First-principles data

O dangling bond (backed by one Al) with added H near the interface of amorphous Al2O3 on monolayer WSe2, within non-crystalline Al₂O₃, 1.0 Å from interface no. 2 by r²SCAN+rVV10 (remark: one site in one model; shallow levels aren't counted; a lower structure may be missing) -> stable charge state across the band gap of monolayer WSe₂ 0.00 e
O vacancy in the near-interface region of amorphous HfO₂ on a single WSe₂ layer, within a-HfO₂, 6.3 Å beyond interface 1, first shell of 3 Hf by HISS (remark: one site in one model; shallow levels aren't counted; a nearby site is lower; a lower state of another sort isn't counted; includes a wider rearrangement of the stack; a lower structure may be missing) -> stable charge state across the band gap of monolayer WSe₂ 2 e